Simulation summary

o-HfO2 (Pca21, No. 29), titanium–fluorine complex (Ti_{Hf}–F_{O}), charge 0, spin 1/2, on the O site with 3 Hf at a mean 2.10 Å, about C1 symmetry, nucleus: O with 2 Hf at 2.01 to 2.09 Å and 1 Ti at 2.12 Å, 2.12 Å from the atom with the most spin by r2SCAN on HSE06 geometries (remark: the electron may be partly the host's own) => CQ(¹⁷O) 1.70 MHz, spin-up minus spin-down electron count in the atom's Voronoi cell 0.016 electrons
monoclinic ZrO2 (P21/c, No. 14), vacancy–chlorine complex (V_{O}–Cl_{O}), charge +2, spin 1/2, on the O site with 3 Zr at a mean 2.09 Å and the O site with 3 Zr at a mean 2.09 Å, about C1 symmetry, nucleus: O with 4 Zr at 2.08 to 2.33 Å, 5.63 Å from the atom with the most spin by r2SCAN on HSE06 geometries => CQ(¹⁷O) 0.95 MHz, spin-up minus spin-down electron count in the atom's Voronoi cell 0.008 electrons